Calculated properties

HSE predicts that Ca on Y's site next to Si on Y's site in cubic Y2O3 (space group Ia-3) (charge -1, spin 1/2, on the Y site with 6 O at a mean 2.28 Å and the Y site with 6 O at a mean 2.28 Å, about C1 symmetry, nucleus: O with 1 Si at 1.66 Å and 3 Y at 2.52 to 2.68 Å, 2.66 Å from the atom with the most spin) (remark: this charge is never the stable one) has a ¹⁷O A_iso of -33.5 MHz, a ¹⁷O anisotropic HFCC A_aniso (A∥ = A_iso + 2A_aniso) of -1.86 MHz, a ¹⁷O nuclear quadrupole coupling e²Qq/h of -4.01 MHz, a nuclear quadrupole coupling asymmetry η of 0.29, a net unpaired spin inside the atomic Voronoi polyhedron of 0.050 electrons and a net s-electron spin within the atom's projector augmented-wave sphere of 0.004 electrons.

GGA-PBEsol gives graphene with an adsorbed W_5 cluster (unreacted with the surface) (remark: the same calculation in r2SCAN+rVV10 missed its lab check; the flat form isn't level) an energy difference between heaped or upright and flat-lying structures (former minus latter) of -2.61 eV.

rev-vdW-DF2//r2SCAN+rVV10 gives the etch step (*Ge)(*GeH)(*Si)Si(OH) + HF(g) + HF(g) → (*Ge)(*Si)SiF(OH) + *GeH2 + HF(g) (HF breaking the Si-Ge dimer bond, with a second HF as the proton's relay) on (100) surface of Si0.5Ge0.5 whose dimers each carry OH on silicon and H on germanium, on alternate sides of the row (at the Si that starts bonded to O at 1.66, Si at 2.36, Ge at 2.40 and Ge at 2.46 Å, whose 2.46 Å bond breaks, 1.22 nm² cell) (remark: not checked against measurements; one random arrangement of the alloy) a co-adsorption energy of the two reactant molecules (negative if bound) of -1.38 eV.

LAK on r2SCAN geometries predicts that ZnO (P63mc) with I on 1.39% of the O sites (5.9×10²⁰ cm⁻³) (periodic array of neutral dopants, at the undoped r2SCAN lattice, no spin-orbit coupling) (remark: the same calculation in HSE06 missed its lab check) has a band-filling shift of the absorption edge for as many electrons in the rigid bands of the dopant-free host of 0.923 eV, a rigid-band conductivity effective mass of the pure host at the same free-electron density of 0.398 mₑ and an unscreened plasmon energy of the undoped host at matched electron density in the rigid-band approximation (RBA) of 1.43 eV.

r²SCAN gives a Zn atom (neighbours O at 1.99, 2.00 and 2.02 Å; H at 1.67 Å; nearest metal Zn at 3.02 Å; 1.67 Å from the defect) at interstitial H (charge -1; as H on metal; nearest metals Zn at 1.7 Å, In at 2.0 Å, Zn at 2.5 Å, In at 3.1 Å and In at 3.3 Å) in amorphous oxide of In and Zn in the atomic ratio 2:1 (remark: such values missed their lab check; a learned potential made the glass; usually not the lowest form at this charge; includes a lasting rearrangement of the glass) a ⁶⁷Zn quadrupolar coupling constant C_Q of -15.6 MHz and an asymmetry parameter of the nuclear quadrupole interaction of 0.82.

PBEsol + Kubo-Greenwood predicts that amorphous solid Co35Ta65 (melt-quenched, begun with parallel moments, atoms at rest, two spin channels in parallel) (remark: this method missed its lab check on glasses; spin mixing could raise it; a learned potential made the glass) has a residual resistivity ρ0 of 134 μΩ-cm.

transition-state theory on HSE06-D3(BJ)//r2SCAN+rVV10 predicts that the reaction O-H* + (O)2TaCl3* → (O)3TaCl2* + HCl (later ligand exchange; following O-H* + TaCl5 → O-TaCl4* + HCl and then O-H* + O-TaCl4* → (O)2TaCl3* + HCl; the grafted Ta is bonded to two O and one OH of the surface) on hydroxylated α-Al2O3(0001) surface bearing 15.3 bridging OH per nm² (1.37 nm² cell) (remark: r2SCAN+rVV10 missed its lab check on barriers; the products lie above the transition state) has a barrier-crossing rate constant at 100 °C expressed as log10(k/s⁻¹) of 1.8, a barrier-crossing rate constant at 200 °C expressed as log10(k/s⁻¹) of 4.2, a barrier-crossing rate constant at 300 °C expressed as log10(k/s⁻¹) of 5.8 and a barrier-crossing rate constant at 400 °C expressed as log10(k/s⁻¹) of 6.9.

ωB97M-V/SMD//B3LYP-D4 gives the fourth transition state in the aqueous cleavage of the Si-N bond of Si(NH2)2-NH in the ring Si(NH2)2NH(SiH2NH)3 (a cluster model of silicon nitride) by water (3 further explicit waters, in pure water, associative path; at this point: Si-N breaks) a WBI of the Si–N bond to the leaving group of 0.18, a charge of the central Si in Knizia's intrinsic atomic orbital scheme of 1.74 e and a net atomic charge of the leaving N from IAO population analysis of -0.98 e.